Simulation summary

crystal, symmetry, functional, result
SrCaCrNbO6, "Pc, #7", r²SCAN+U, stiffness matrix element C44 102 GPa; stiffness matrix element C55 97.1 GPa; stiffness matrix element C66 105 GPa; stiffness matrix element C15 -1.5 GPa; stiffness matrix element C25 -2.3 GPa; stiffness matrix element C35 5.4 GPa
MnTi5Se10, "P-1, #2", DFT-r2SCAN, stiffness matrix element C45 -0.8 GPa; stiffness matrix element C46 -1.8 GPa; stiffness matrix element C56 11.0 GPa